| Crystal | Symmetry | Case | Method | Result |
|---|---|---|---|---|
| MgZr₄Co₅ | #123 | - | SevenNet-0 (machine-learned potential) | bulk modulus 133 GPa |
| CdPb₄Se₂Te₃ | #12 | pressurized to 1.5 GPa | rSCAN | calculated band gap 0.49 eV |
| FeNiCu₂ | #99 | - | PBEsol+SOC | density of states within about 0.2 eV of the Fermi level 0.692 states/eV per atom; largest spin moment on one atom 2.483 μB; largest orbital moment on one atom, in size 0.061 μB |
| C₁₈H₁₀F₂N₂O₄ | #2 | pressurized to 1 GPa | r2SCAN+D3(BJ) | calculated band gap 0.00 eV |